Calculated properties

Crystal & Symmetry & Theory & Lowest optical phonon at the zone centre (negative if imaginary) [cm⁻¹] \\
\hline
MoAl$_2$ & #65 & HSE06 & 146.2 \\